B solute at the Σ9 (221)[1-10] STGB in bcc Mo, 1.12 solute atoms per nm² by GGA-PBEsol (remark: the same calculation in r2SCAN missed its lab check) => E_seg at the most stable site (reference: most stable site in bulk Mo, negative = bound) -2.90 eV